Computed values

Calculations on NaAg₂Cl₄ (Imma) with r2SCAN+rVV10 yield a wavelength (dip in reflectance) of 490 nm and a reflectance (dip in reflectance) of 4 %.
With DFT (r2SCAN), we obtain for Zr₅Co₂Pd (I4/mcm) a net moment of 0.00 μB per atom.
Calculations on YMnGa₄ (Pmma) with DFT (r2SCAN) yield an electrons per atom (filled shells, Y 4d) of 2.2, a band centre from the Fermi level (filled shells, Y 4d) of -2.57 eV, an electrons per atom (filled shells, Mn 3d) of 5.8, a band centre from the Fermi level (filled shells, Mn 3d) of -2.38 eV, an electrons per atom (filled shells, Ga 4s) of 1.1 and a band centre from the Fermi level (filled shells, Ga 4s) of -6.49 eV.
Calculations on TlNpSe2Cl (P21/m) with r2SCAN+rVV10 yield an electron mass (along b) of 3.6 m_e, an electron mass (at 2° from c) of 18 m_e and an electron mass (at 2° from the normal to the bc plane) of 38 m_e.